Task: estimate the r²SCAN+rVV10 result for a short-circuited metal-insulator-metal stack (metal: Al(111), insulator: wurtzite Al0.67Sc0.33N(0001)) (8 cation planes thick, ordered alloy with zigzag chains of the rarer cation, fcc Al strained to fit the film, abrupt single-domain model, with 1/3 N added for each outermost cation at its top interface, polarized away from the top interface, at the interface that the polarization points away from) (remark: not checked against measurements; an electrode reconstructed).
Answer: interface distance d from the film's terminal cations to the electrode's first atomic layer 2.64 Å, electrode rumpling (first atomic layer) 1.14 Å, Bader charge per unit area of the electrode half nearer the interface 14.24 e/nm², mean Bader charge on the outermost nitrogen atoms of the film -2.32 e and maximum protrusion of film nitrogen beyond the film's outermost cations 3.01 Å

Q: What does PBEsol on HSE06 geometries give for B on Si's site next to Pt on Si's site in diamond cubic Si [Fd-3m] (charge 0, spin 1/2, about C3v symmetry, nucleus: Si with 3 Si at 2.37 to 2.39 Å and 1 Pt at 2.38 Å, 3.9 Å from the atom with the most spin, mean of 3 alike) (remark: the isotropic part lacks core polarization)?
A: The ²⁹Si isotropic hyperfine coupling constant is -16.0 MHz and the anisotropic ²⁹Si hyperfine constant b (A∥ = a + 2b) is -2.31 MHz.

Q: What does DLPNO-CCSD(T)/CBS//B3LYP-D4 plus ωB97M-V/SMD solvation give for the aqueous cleavage of the Si-N bond of Si(OH)3-NH2 (a cluster model of silicon nitride) by NH2OH (by its O) (associative pathway, 3 additional explicit waters, etchant concentration 1 mol/L) (remark: this method missed its lab check; in ωB97M-V/SMD it lies below a neighboring minimum, so is no barrier from that side)?
A: The G(TS2) − G(separated reactants) for H transfer at 25 °C is 24.2 kJ/mol.

Q: What does r²SCAN give for HfO2:Pb (Pca2₁, 9.38% cation-site substitution, 4.69% of O sites vacant for charge balance) (fully relaxed, single Hf29Pb3O61 SQS) (remark: not checked against measurements)?
A: The unit-cell dimension a is 5.304 Å, the unit-cell dimension along the b axis is 5.028 Å and the unit-cell edge c is 5.126 Å.

Q: What does PBEsol ΔSCF on r²SCAN+rVV10 geometries give for a C atom (bonded to 3 H and C; 2.2 Å above the adsorbate-free surface's top heavy atom) of intact adsorbed iPrOH on dehydrated amorphous SiO2 with strained, exposed Si sites and 1.4 free OH/nm² (0.69 nm⁻² coverage) (remark: not checked against measurements; one small patch, and a learned potential made the glass; the surface is metastable, as it has a lower form; at best metastable, as a reacted form is lower)?
A: The core-level C 1s binding-energy shift (relative to C bonded to 3 H and C in gaseous iPrOH) is 1.17 eV.

Q: What does harmonic transition-state theory on r²SCAN+rVV10//rev-vdW-DF2 give for the loss of one Cl atom from adsorbed RhCl(PF3)2 to the Rh(111) surface, leaving Rh(PF3)2* and Cl* (remark: the same calculation in rev-vdW-DF2 missed its lab check on barriers; it probably has a faster way to split; the slab's lower magnetic state isn't used)?
A: The base-10 logarithm of the forward reaction rate constant in s⁻¹ at 200 °C is 10.8, the base-10 logarithm of the forward reaction rate constant in s⁻¹ at 300 °C is 11.2, the base-10 logarithm of the forward reaction rate constant in s⁻¹ at 400 °C is 11.5, the 300 °C reverse rate constant per site at unit coverages, log10(k/s⁻¹) is 11.0 and the log10 of the reaction probability per incident gas molecule at 300 °C is 0.0.

Q: What does PBEsol on rescaled r²SCAN geometries give for a free-standing [100] nanowire (d = 0.64 nm) of NiSi (nickel monosilicide) [Pnma, orthorhombic] (wire stoichiometry Ni7Si7, 14 atoms in the 1D unit cell) (remark: not checked against measurements; partly reconstructed from the ideal cut)?
A: The formation energy per atom relative to the parent bulk crystal at 0 K is 0.954 eV per atom and the excess energy normalized by the nominal surface area at 0 K is 2.08 J m-2.

Q: What does r²SCAN+rVV10 give for H adatom on free-standing monolayer 2H-MoSe2 (remark: the same atoms are lower as another defect; such values missed their lab check)?
A: The (+/0) thermodynamic transition level above the valence band edge is 0.70 eV, the (+/0) thermodynamic transition level below the conduction band edge is 0.87 eV, the ε(+1/0) vs. vacuum is -4.88 eV, the (0/-) thermodynamic transition level above the valence band edge is 1.53 eV, the (0/-) thermodynamic transition level below the conduction band edge is 0.04 eV and the ε(0/-1) vs. vacuum is -4.05 eV.

Q: What does r²SCAN give for hydrogen segregated at the Rh(111)∥TiN(001) coincidence interface (one solute per 1.00 nm² of interface, lattice-matched at 16:11 surface cells with a 4.3° twist, mismatch strain of 2.4% and -0.8% taken up by TiN) (remark: this method missed its lab check; an idealized interface, with no sites tried inside the TiN; the host has moments that may be an artifact)?
A: The solute-induced change in the work of separation per solute atom in the Rice-Wang model, solute on the Rh side after fracture (negative = embrittling) is -0.63 eV and the change in work of separation per unit area (solute on the Rh fracture surface) is -0.10 J m-2.

Task: estimate the r²SCAN+rVV10//rev-vdW-DF2 result for the cyclo-CH(O)CHCHCHCH adsorption structure on Ir(211) (remark: the same calculation in rev-vdW-DF2 missed its lab check).
Answer: E_form (ref. H2O(g), CH4(g), H2(g)) 4.24 eV

Q: What does transition-state theory on r²SCAN+rVV10 give for the reaction Mo(C6H6)2 → Mo(C6H6)* + C6H6 at a full inhibitor layer of acetylacetone (enol) (bound by Hacac + OH* → C5H7O2* + H2O; 3.6 per nm²), less one molecule per cell, on amorphous Al2O3 with 7.2 OH per nm² (1.11 nm² cell, gas at 10 Pa) (remark: not checked against measurements; a lower path may exist; from a constrained structure, not a true saddle; one patch of a glass that a learned potential made; the constraint may raise the top; the slab has a lower form; the true top may be higher; with estimated vibrations)?
A: The log10 of the frequency factor for reaction of the adsorbed molecule in s⁻¹ at 250 °C is 13.5 and the lg(k/s⁻¹) for the reaction starting from the adsorbed state, 250 °C is -8.8.

Task: estimate the transition-state theory on r²SCAN+rVV10 result for the reaction Ru(dmbd)(CO)3 → Ru(dmbd)(CO)2* + CO* (Ru(dmbd)(CO)3 = tricarbonyl(2,3-dimethylbutadiene)ruthenium) at a full inhibitor layer of acetylacetone (enol) (bound by Hacac → C5H7O2* + ½ H2; 3.4 per nm²) on bare TiN(100) slab (10 Pa gas pressure, 1.78 nm² cell) (remark: not checked against measurements; from a constrained structure, not a true saddle; its electronic state is in doubt; with estimated vibrations).
Answer: Ea(from adsorbed state, 250 °C) in the Arrhenius rate law 3.62 eV, log10 of the frequency factor for reaction of the adsorbed molecule in s⁻¹ at 250 °C 11.8 and lg(k/s⁻¹) for the reaction starting from the adsorbed state, 250 °C -23.1

Q: What does harmonic transition-state theory on optB88-vdW//rev-vdW-DF2 give for the surface reaction CH3CH2OH(ads) + Cl(ads) → CH3CH2O(ads) + HCl(ads) on Cu(111) (remark: the same calculation in rev-vdW-DF2 missed its lab check on barriers)?
A: The 300 °C reverse rate constant per site at unit coverages, log10(k/s⁻¹) is 11.4.

Task: estimate the LDA result for layered hexagonal (held flat) AlN with Gd on 16.7% of the cation sites (clamped to the wurtzite phase's (0001) plane at -3% biaxial strain, one quasi-random Al40Gd8N48 cell) (remark: not checked against measurements).
Answer: energy relative to the wurtzite film 551.6 meV per formula unit

Q: What does TASK give for amorphous In-Ga-Zn oxide (In:Ga:Zn = 3:1:1) (remark: a learned potential made the glass; not checked against measurements)?
A: The average electron effective mass is 0.266 m₀.

Task: estimate the ωB97M-V/SMD//B3LYP-D4 result for HF-assisted hydrolysis of the Si–N bond in the silicon nitride cluster model Si(NHSiH3)2F-NHSiH3 in aqueous solution (associative pathway, 3 additional explicit waters, etchant concentration 1 mol/L) (remark: this method missed its lab check).
Answer: E_elec(RC) rel. to isolated reactants -28.9 kJ/mol, electronic energy of the first transition state (Si-O bond formation) relative to the separated reactants -11.7 kJ/mol, electronic energy of adduct IM1 with respect to the separated reactants -29.0 kJ/mol, electronic energy of the second transition state (2 hydrogen transfers) with respect to the isolated reactants -5.0 kJ/mol, electronic energy of the adduct intermediate IM2 with respect to the separated reactants -58.9 kJ/mol and electronic energy of adduct INT3 minus the sum of the electronic energies of the isolated reactants -62.0 kJ/mol

Task: estimate the HSE06 (partly with r²SCAN force constants) + T-matrix and Boltzmann transport result for interstitial Fe in 4H-SiC [P63mc] (4H polytype, neutral, 2 unpaired electrons, 1e20 defects/cm³, averaged over directions) (remark: the same calculation in r2SCAN missed its lab check; leaves out scattering by the defect's spin or reorientation; from a small supercell, whose images affect the defect strongly).
Answer: κL (300 K, boundary MFP 20 nm) 22.9 W m-1 K-1, κL (300 K, boundary MFP 100 nm) 43.9 W m-1 K-1 and κL (300 K, boundary MFP 1000 nm) 70.0 W m-1 K-1

Task: estimate the RPBE//rev-vdW-DF2 result for the reaction Cu(hfac)2* → Cu(hfac)* + hfac* on Al-terminated θ-CuAl2(001) precovered with 2.7 C2H5 per nm² (1.83 nm² cell, hfac: hexafluoroacetylacetonate) (remark: the surface itself rearranges; it may split as it lands; DFT didn't follow the whole path).
Answer: activation energy (Ea) relative to the adsorbed reactant state 0.26 eV

Task: estimate the B2GP-PLYP-D3(BJ)//ωB97X-D3(BJ) result for the gas-phase dissociative electron attachment e⁻ + nBuNH2 → nPr + CH2NH2⁻ (parent molecule: butylamine) (remark: not checked against measurements).
Answer: thermochemical threshold Eth(0 K) 3.96 eV

Q: What does harmonic transition-state theory on r²SCAN+rVV10//rev-vdW-DF2 give for the reaction MoH2Cp2* + H* → MoHCp2* + H2* on Mo(111) (remark: the same calculation in rev-vdW-DF2 missed its lab check on barriers; the barrier may be far too high, as the path may not begin at the reactant's lowest pose)?
A: The log10 of the site-normalized forward rate constant in s⁻¹ at unit coverages, 200 °C is -2.9, the log10 of the site-normalized forward rate constant in s⁻¹ at unit coverages, 300 °C is -0.1, the log10 of the site-normalized forward rate constant in s⁻¹ at unit coverages, 400 °C is 1.9 and the 300 °C reverse rate constant per site at unit coverages, log10(k/s⁻¹) is -5.8.

Task: estimate the HISS result for interstitial H near the Si0.5Ge0.5/Si(001) interface, with the Si0.5Ge0.5 pseudomorphic (6.8 Å into the Si from interface 1, bonded to 2 Si at charge +1, bonded to 1 Si at charge -1) (remark: one site in one model; a metastable level in HSE06; the same calculation in HSE06 missed its lab check).
Answer: ε(+1/0) − E_VBM, Si0.5Ge0.5 0.64 eV and ε(0/-1) − E_VBM, Si0.5Ge0.5 0.37 eV

Task: estimate the r²SCAN result for SiGe (F-43m) with Al on 3.12% of the Ge sites (7.3×10²⁰ cm⁻³) (ordered alloy, periodic array of neutral dopants, at the undoped r2SCAN lattice, no spin-orbit coupling) (remark: the same calculation in HSE06 missed its lab check).
Answer: hole optical effective mass 0.323 m₀ and bare free-carrier plasmon energy 1.77 eV

Task: estimate the LAK on r²SCAN geometries result for a Ga atom (neighbours O at 1.80, 1.83 and 1.84 Å; nearest metal Zn at 3.08 Å; 1.89 Å from the defect) at an O vacancy (charge +1; the missing O was bonded to 2 Ga and 1 Zn; nearest metals Ga at 1.6 Å, Ga at 1.9 Å, Zn at 2.1 Å, Zn at 3.0 Å and In at 3.2 Å) in amorphous phase of In-Ga-Zn-O with 2:1:2 cation stoichiometry (remark: a learned potential made the glass; this form is never the stable one in HSE06).
Answer: s-like net spin within the atom's PAW radius 0.015 electrons, p spin population ρp inside the atom's PAW sphere 0.037 electrons and d-orbital spin population in the atom's PAW sphere 0.012 electrons

Q: What does r²SCAN give for an O atom (bonded to 1 Ga and 2 Zn; 3.88 Å from the defect) at interstitial H (charge -1; as a hydroxyl; nearest metals Zn at 2.6 Å, Zn at 2.6 Å, Zn at 2.6 Å, Zn at 2.7 Å and Zn at 2.7 Å) in a-Ga-Zn-O (cation ratio Ga:Zn = 2:1) (remark: not checked against measurements; a learned potential made the glass; metals trap two of the electrons, and in HSE06 such forms are almost never as stable as charge +1; includes a lasting rearrangement of the glass; without the cell's charged background, about 0.2 eV higher per unit of positive charge; with the core hole its sign may differ)?
A: The initial-state ΔBE(O 1s) vs. the O mean in the defect-free film is -0.46 eV and the initial-state contribution to the O 1s binding energy shift, referenced to the same atom with no defect present is -0.25 eV.

Q: What does LAK on r²SCAN geometries give for an In atom (bonded to 5 O; to 6 O without the defect; 2.72 Å from the defect) at an O vacancy holding one H (charge +1; as H on metal; the missing O was bonded to 2 In and 1 Ga; nearest metals Ga at 1.8 Å, In at 2.3 Å, In at 2.7 Å, Zn at 3.2 Å and In at 3.5 Å) in InGaZnO4 in a low-density amorphous state at 4.75 g/cm³ (remark: such values missed their lab check, which had only other elements; a learned potential made the glass)?
A: The C_Q(¹¹⁵In) is 307 MHz.

Task: estimate the DD-r²SCAN result for substitutional Sb on the Si site (Sb_Si) in beta-silicon nitride (spin-polarized, total moment 1 μB at charge state 0 and 0 μB at charge state -1, not the lowest-energy structure but a metastable one at charge state 0) (remark: it has rearranged away from the named sites; one charge is never the lowest (negative U); such values missed their lab check).
Answer: relaxation energy in charge state 0, from the equilibrium geometry of charge state -1 0.95 eV, Huang–Rhys factor in charge state 0, starting from the geometry of charge state -1 12, effective vibrational energy ħΩ of the charge 0 state along the 0/-1 configuration coordinate 69 meV, relaxation energy in charge state -1, from the equilibrium geometry of charge state 0 1.01 eV, Huang–Rhys factor in charge state -1, starting from the geometry of charge state 0 12 and effective vibrational energy ħΩ of the charge -1 state along the 0/-1 configuration coordinate 77 meV

Q: What does HSE06 on r²SCAN geometries give for an ordered alloy with Sc on 1 of 6 Al sites in AlN [P63mc] (wurtzite structure, neutral Al5ScN6 cell of symmetry P31m, in shear on (10-10) along [-12-10], other stresses relaxed) (remark: on a coarse k-mesh that may miss the band edges)?
A: The energy gap Eg at the strain where the r2SCAN stress is largest (top of the filled states to bottom of the empty states, vanishing if the solute adds free electrons or holes) is 4.65 eV.

Q: What does scalar-relativistic LDA give for an isolated pair of neutral H and Ti atoms (lowest electronic state found, relative to the separate atoms) (remark: not checked against measurements)?
A: The interatomic potential at 0.05 Å is 4495.7 eV, the interatomic potential at 0.07 Å is 2868.0 eV, the interatomic potential at 0.1 Å is 1710.9 eV, the interatomic potential at 0.125 Å is 1212.4 eV, the interatomic potential at 0.15 Å is 905.5 eV and the interatomic potential at 0.2 Å is 558.9 eV.

Task: estimate the RPBE on rescaled r²SCAN geometries result for a free-standing (0001) nanofilm (thickness 1.75 nm) of MoP (molybdenum phosphide) [P-6m2, hexagonal] (thickness 11 atomic layers, two Mo-terminated surfaces, plus an ordered top-side N adlayer, areal density 5.5 at./nm², T = 300 K, I ∥ [11-20]) (remark: not checked against measurements).
Answer: ballistic conductance normalised to width 10.3 G₀/nm, Sharvin conductance per unit area 0.451 ×10¹⁵ S/m², area-normalized ballistic conductance relative to bulk 0.747, ratio of electrical conductivity to that of the bulk for a common constant relaxation time 0.410 and ballistic conductance normalized to the clean-film value in the same crystallographic direction 0.757

Task: estimate the LDA result for polar orthorhombic (Pca21) ZrO2 with La on 3.12% of the cation sites, Ga on 3.12% of the cation sites and compensating vacancies on 1.56% of the O sites (stress-free, one quasi-random Zr30LaGaO63 cell) (remark: not checked against measurements).
Answer: tr(ε∞)/3 5.48

Task: estimate the r²SCAN result for interstitial O in amorphous Ga2O3 (at a site where it rests at charge 0 as a peroxide ion, with O bonded to Ga at 1.93 Å, Ga at 1.96 Å, and O bonded to Ga at 2.03 Å, Ga at 2.12 Å) (remark: a learned potential made the glass; not checked against measurements, and a related check on crystals missed; one site in one model).
Answer: (0/2-) thermodynamic transition level above the valence band edge 0.72 eV

Task: estimate the PBEsol + Boltzmann transport with a constant relaxation time result for Na2AuSn3 [P63/mmc, hexagonal] (after r2SCAN structural relaxation) (remark: the same calculation in r2SCAN missed its lab check on Hall coefficients for a constant mean free path; the mean Hall coefficient's sign depends on the scattering that is assumed).
Answer: initial slope dρ_H/dB of the ordinary Hall resistivity for B ∥ a at 295 K (negative if electron-like) -14.0 ×10⁻¹⁰ m³/C, 295 K low-field ordinary Hall coefficient (B along c, electrons negative, holes positive) 9.12 ×10⁻¹⁰ m³/C and direction-averaged ordinary low-field Hall coefficient RH at 295 K (negative for electrons) -6.29 ×10⁻¹⁰ m³/C